DFT results

1. ScH2Br3 (P63/mmc): r2SCAN+rVV10 basal-plane hole effective mass 1.5 mₑ, hole effective mass along [001] 2.4 mₑ
2. monoclinic Sr4GaCN5 (#14): DFT (r2SCAN) mean Bader atomic volume of strontium 17.8 Å3, mean Bader atomic volume of gallium 13.4 Å3, mean Bader atomic volume of carbon 6.5 Å3, mean Bader atomic volume of nitrogen 18.7 Å3
3. orthorhombic CuLuPbSeS2 (#63): DFT (r2SCAN) EFG tensor eigenvalue V_zz for S 2.69 ×10²¹ V/m², asymmetry parameter of the electric field gradient at S 0.14, S NQCC (absolute value) 4.51 MHz, frequency of the uppermost S NQR line 2.26 MHz
4. YPt4Ga6 (P-6m2): DFT (r2SCAN) bandwidth of hyperbolic dispersion 0.00 eV, ⟨ε_2^inter⟩ (800–2500 nm) 47
5. monoclinic C14H12N2O2 (#7): r2SCAN+rVV10 elastic stiffness C11 24.2 GPa, elastic stiffness C12 8.0 GPa, elastic stiffness C13 8.5 GPa, elastic stiffness C22 14.5 GPa, elastic stiffness C23 10.9 GPa, elastic stiffness C33 18.5 GPa
6. monoclinic BiAgP2O7 (#14): DFT (r2SCAN) energy offset between the first and second valence bands 0.00 eV
7. tetragonal PdSrGeSi2 (#107): DFT (r2SCAN) λ at the reflectance dip 600 nm, reflectance at the dip 45 %
8. orthorhombic Cu4ZrY (#47): DFT (r2SCAN) plasma frequency ω_p 4.57 eV, v_F,rms 4.52 ×10⁵ m/s, interconnect figure of merit ρλ 11.5 ×10⁻¹⁶ Ω m², minimum unscreened plasma frequency 4.43 eV, ħω_p (max) 4.71 eV, product of bulk resistivity and mean free path (ρ_0λ) along the optimal axis 11.2 ×10⁻¹⁶ Ω m²